Computed values

Ru3W [P-6m2], dilute Si impurity by r²SCAN (remark: it replaces W) -> heat of solution at saturation 0.41 eV, change of volume -3.5 Å³ per solute atom
Mg3La2Ca [P4/mmm], dilute W impurity by r²SCAN (remark: it replaces Mg) -> heat of solution at saturation 2.16 eV, change of volume -16.2 Å³ per solute atom
NiCu7 [Fm-3m], dilute Ga solute by r²SCAN (remark: it replaces Cu) -> heat of solution at saturation 0.40 eV, change of volume 2.5 Å³ per solute atom
SnCu3 [P63/mmc], dilute Hf impurity by r²SCAN (remark: it replaces Sn) -> heat of solution at saturation 0.93 eV, change of volume -0.2 Å³ per solute atom
Sc5Si3 [P63/mcm], dilute P impurity by r²SCAN (remark: it replaces Si) -> heat of solution at saturation 0.02 eV, change of volume -4.5 Å³ per solute atom
D019 SnFe3 [P63/mmc], dilute Ca impurity by r²SCAN (remark: it replaces Sn) -> heat of solution at saturation 2.83 eV, change of volume 9.6 Å³ per solute atom
Fe4Pt [I4/m], dilute Cu solute by r²SCAN (remark: it replaces Pt) -> heat of solution at saturation 0.48 eV, change of volume -3.3 Å³ per solute atom
Bi3Te2S [P-3m1], dilute W impurity by r2SCAN+rVV10 (remark: it replaces Bi) -> heat of solution at saturation 2.90 eV, change of volume -11.5 Å³ per solute atom, solute moment 1.2 μB
tetragonal WSi2 [I4/mmm], dilute Ga impurity by r²SCAN (remark: it replaces Si) -> heat of solution at saturation 0.13 eV, change of volume 2.3 Å³ per solute atom
beta1-AlCu3, dilute Ir impurity by r²SCAN (remark: it replaces Cu) -> heat of solution at saturation 0.84 eV, change of volume 3.2 Å³ per solute atom
FeSi-type MnSi, dilute Sr impurity by r²SCAN (remark: it replaces Mn) -> heat of solution at saturation 6.28 eV, change of volume 20.3 Å³ per solute atom
V2La3N6 [I4/mmm], dilute Fe impurity by r²SCAN (remark: it replaces V) -> heat of solution at saturation 0.45 eV, change of volume 1.7 Å³ per solute atom, solute moment 3.2 μB
Ti3P-type Nb3Si [P42/n], dilute Ba solute by r²SCAN (remark: it replaces Nb) -> heat of solution at saturation 4.88 eV, change of volume 12.1 Å³ per solute atom
rock-salt TaN, dilute substitutional niobium on the tantalum site by r²SCAN -> heat of solution at saturation 0.17 eV, change of volume 0.6 Å³ per solute atom
ZnPdPr [P-62m], dilute Mo impurity by r²SCAN (remark: it replaces Pd) -> heat of solution at saturation 1.35 eV, change of volume 0.9 Å³ per solute atom
Ti4CN3 [Pm-3m], dilute O solute on N's site by r²SCAN -> heat of solution at saturation 0.18 eV, change of volume 1.0 Å³ per solute atom
Ta2N [P-31m], dilute P solute by r²SCAN (remark: it replaces N) -> heat of solution at saturation 2.67 eV, change of volume 12.1 Å³ per solute atom
CoMnP [Pnma], dilute Al impurity by r²SCAN (remark: it replaces P) -> heat of solution at saturation 0.94 eV, change of volume 5.6 Å³ per solute atom
AlB2-type YB2 [P6/mmm], dilute Si solute by r²SCAN (remark: it replaces B) -> heat of solution at saturation 0.98 eV, change of volume 9.1 Å³ per solute atom, strongest binding with a neighbouring vacancy -0.13 eV
NbS [P-6m2], dilute Al solute by r²SCAN (remark: it replaces S) -> heat of solution at saturation 0.53 eV, change of volume 4.0 Å³ per solute atom
Al3Ti [I4/mmm], dilute Ru impurity by r²SCAN (remark: it replaces Ti) -> heat of solution at saturation 0.96 eV, change of volume -6.5 Å³ per solute atom, solute moment 0.3 μB
Eu2Mn5Al12 [R-3m], dilute Cu solute by r²SCAN (remark: it replaces Mn) -> heat of solution at saturation 0.24 eV, change of volume -2.2 Å³ per solute atom
Yb5Pb3 [P63/mcm], dilute Al solute by r²SCAN (remark: it replaces Pb) -> heat of solution at saturation 0.98 eV, change of volume -5.4 Å³ per solute atom
η-carbide-type Fe3Mo3N, dilute substitutional oxygen on the nitrogen site by r²SCAN -> heat of solution at saturation 1.38 eV, change of volume 0.6 Å³ per solute atom